Simulation summary

| compound | space group | case | method | remark | result |
|---|---|---|---|---|---|
| BiGaCl4 | C2/c | holes | HSE06 + spin-orbit coupling | - | Seebeck coefficient at 300 K (doping 1e+18 per cm³) 635 μV/K; Seebeck coefficient at 300 K (doping 1e+19 per cm³) 438 μV/K; Seebeck coefficient at 300 K (doping 1e+20 per cm³) 252 μV/K; Seebeck coefficient at 300 K (doping 1e+21 per cm³) 110 μV/K |
| SrSi7P10 | P1 | holes | HSE06 + spin-orbit coupling | - | Seebeck coefficient at 300 K (doping 1e+18 per cm³) 584 μV/K; Seebeck coefficient at 300 K (doping 1e+19 per cm³) 387 μV/K; Seebeck coefficient at 300 K (doping 1e+20 per cm³) 198 μV/K; Seebeck coefficient at 300 K (doping 1e+21 per cm³) 46 μV/K |
| SrSi(PO4)2 | C2/m | - | DFT (r2SCAN) | has imaginary modes | most imaginary phonon frequency -40 cm-1; highest phonon frequency 1268 cm-1; highest longitudinal phonon frequency at gamma 1268 cm-1 |
| olivine-type Ca2SiS4 | - | - | DFT (r2SCAN) | - | highest polar longitudinal frequency 575 cm-1 |